Calculated properties

hexagonal CO₂ (carbon dioxide) in P6₂22
functional: mTASK
remark: doubtful
orientationally averaged effective hole mass (harmonic average): 1.694 m₀

monoclinic HfSn₂S₅Se in Cm, at a pressure of 1.5 GPa
functional: rev-vdW-DF2
orientationally averaged effective hole mass (harmonic average): 0.504 m₀

trigonal Ca₃STe₂ in P3̄m1
functional: DFT (r2SCAN)
orientationally averaged effective hole mass (harmonic average): 0.396 m₀
G_VRH: 30.12 GPa
E_Hill: 74.02 GPa
elastic tensor component C11: 82.22 GPa
elastic tensor component C12: 24.82 GPa

monoclinic C₆H₃Cl₃ in C2/c, -2.4% equibiaxial strain in (001), other strain components zero
functional: r2SCAN+rVV10
orientationally averaged effective hole mass (harmonic average): 1.676 m₀
strain energy per atom: 1.745 meV per atom
average of the two in-plane principal stresses (tension taken as positive): -0.903 GPa

tetragonal Li₃SbO₄ (lithium orthoantimonate) in I4/mmm
functional: DFT (r2SCAN)
orientationally averaged effective hole mass (harmonic average): 1.242 m₀

tetragonal YInOSe₂ in P4/nmm
functional: DFT-PBEsol
remark: doubtful
orientationally averaged effective hole mass (harmonic average): 0.440 m₀

Sc2BiSbSe6 in Cm, +4.5% shear strain between [001] and [010]
functional: rVV10
orientationally averaged effective hole mass (harmonic average): 0.508 m₀
strain energy per atom: 4.849 meV per atom
tangential stress: 1.283 GPa

orthorhombic CaSnSb₂O₈ in Cmmm
functional: DFT (r2SCAN)
orientationally averaged effective hole mass (harmonic average): 1.671 m₀

orthorhombic LaInO3 in Pnma, +2.4% biaxial strain in the (001) plane
functional: DFT (r2SCAN)
orientationally averaged effective hole mass (harmonic average): 1.182 m₀
strain energy per atom: 10.62 meV per atom
average of the two in-plane principal stresses (tension taken as positive): 5.117 GPa

tetragonal CaAl₂Se₂S₂ in P4̄
functional: DFT (r2SCAN)
remark: doubtful
orientationally averaged effective hole mass (harmonic average): 1.202 m₀

LaSF in P4/nmm
functional: DFT (LDA)
orientationally averaged effective hole mass (harmonic average): 0.602 m₀

BaLuO6I in P312
functional: DFT (r2SCAN)
remark: doubtful
orientationally averaged effective hole mass (harmonic average): 4.854 m₀

MgCl₂ (magnesium chloride), sheet, +1% equibiaxial in-plane strain
functional: HSE12s
remark: doubtful
orientationally averaged effective hole mass (harmonic average): 1.016 m₀

monoclinic C₇H₄I₂Se in P2₁/m
functional: DFT (LDA)
remark: doubtful
orientationally averaged effective hole mass (harmonic average): 1.335 m₀

tetragonal Pb₂HfTiO₆ in P4/mmm
functional: DFT (r2SCAN)
orientationally averaged effective hole mass (harmonic average): 0.467 m₀
median optical transition energy: 6.197 eV

orthorhombic OsC₄O₄ in Ibam
functional: DFT (LDA)
orientationally averaged effective hole mass (harmonic average): 2.370 m₀

tetragonal Ba₂SeH₂ in I4/mmm
functional: DFT-PBEsol
orientationally averaged effective hole mass (harmonic average): 1.449 m₀
G_VRH: 18.49 GPa
E_Hill: 47.71 GPa
elastic tensor component C11: 80.18 GPa
elastic tensor component C12: 15.13 GPa

orthorhombic Na₂CdBr₄ in Cmmm, -0.75% axial strain in the [001] direction
functional: rSCAN
remark: doubtful
orientationally averaged effective hole mass (harmonic average): 1.879 m₀

half-Heusler TiPtGe in F4̄3m, -1.2% equibiaxial strain in (110)
functional: DFT (r2SCAN)
orientationally averaged effective hole mass (harmonic average): 0.640 m₀
strain energy per atom: 4.692 meV per atom
average of the two in-plane principal stresses (tension taken as positive): -3.651 GPa

tetragonal CsRbHgTe in P4₂22
functional: TM
orientationally averaged effective hole mass (harmonic average): 0.730 m₀
energy difference ΔE with respect to the F4̄3m ordered configuration: -5.330 meV per atom

orthorhombic Mg₃ZnSTeSe₂ in Amm2
functional: vdW-DF2
orientationally averaged effective hole mass (harmonic average): 0.462 m₀
G_VRH: 17.71 GPa
E_Hill: 46.38 GPa
Voigt-Reuss-Hill Poisson ratio ν_VRH: 0.309
speed of sound (longitudinal, polycrystalline): 4.366 km s⁻¹

triclinic C₄H₅BrClN₃ in P1̄, at a pressure of 0.5 GPa
functional: DFT (LDA)
remark: doubtful
orientationally averaged effective hole mass (harmonic average): 1.491 m₀

monoclinic HgMg₂Zn₂SeTe₄ in Cm
functional: DFT-PBEsol
remark: doubtful: the gap is so narrow that the bands may be inverted
orientationally averaged effective hole mass (harmonic average): 0.154 m₀

hexagonal La2O3 in P-3m1, +1.5% shear strain between [1-100] and [0001]
functional: DFT (r2SCAN)
remark: doubtful
orientationally averaged effective hole mass (harmonic average): 1.656 m₀

orthorhombic NaBiS₂ (sodium bismuth sulfide) in Cmmm
functional: PBEsol+D3(BJ)
remark: doubtful
orientationally averaged effective hole mass (harmonic average): 1.242 m₀

triclinic C₁₈H₁₀S₄ in P1̄
functional: r2SCAN+rVV10
orientationally averaged effective hole mass (harmonic average): 2.033 m₀

orthorhombic ZnGaF₅ in Immm, ε = +3% along [100], all other strain components zero
functional: PBEsol+D3(BJ)
orientationally averaged effective hole mass (harmonic average): 3.140 m₀

orthorhombic ScHSSe in Cmc2₁
functional: DFT (LDA)
orientationally averaged effective hole mass (harmonic average): 0.459 m₀

Zn2In2S2Se3 in P-3m1
functional: DFT (LDA)
remark: doubtful: the gap is so narrow that the bands may be inverted
orientationally averaged effective hole mass (harmonic average): 0.639 m₀

triclinic C₁₄H₆Br₂O₂ in P1̄
functional: rVV10
orientationally averaged effective hole mass (harmonic average): 3.805 m₀

tetragonal BaPbO₂ in P4/mmm
functional: r2SCAN+rVV10
orientationally averaged effective hole mass (harmonic average): 0.194 m₀

Ge2Bi2Se5, sheet, +0.5% biaxial strain in its plane
functional: DFT-PBEsol
orientationally averaged effective hole mass (harmonic average): 0.755 m₀
strain energy per atom: 0.294 meV per atom
mean in-plane stress (σxx + σyy)/2 (negative in compression): 0.786 N/m